Formula, Case, Method, Remark, "Log10 of the equilibrium fractional coverage by the intact molecule, ignoring reactions (250 °C)"
amorphous SiO2 with 4.1 OH per 100 Å² of surface, "trimethylindium adsorbed on a full inhibitor layer of (dimethylamino)trimethylsilane (bound by SiMe3(NMe2) + H* → SiC3H9* + C2H7N; 2.8 per nm²), less one molecule per cell,, 1.45 nm² supercell, gas pressure 10 Pa", transition-state theory on ωB97M-V//r²SCAN+rVV10, not checked against measurements; one patch of a glass that a learned potential made; the slab has a lower form; with estimated vibrations, -8.0